Computed values

Crystal, Symmetry, Case, Functional, Ionization potential [eV]
Hg2Cd2ZnSe5, I-4m2, "(001) surface, ending in half a plane of Hg over Se and Cd, from the bulk band edges", HSE06, 5.66